{"formula": "Li2SrAsH", "sg": "Cmcm", "case": "(100) surface, 4.2 Å film", "xc": "r²SCAN+SOC", "calculated band gap [eV]": 1.82}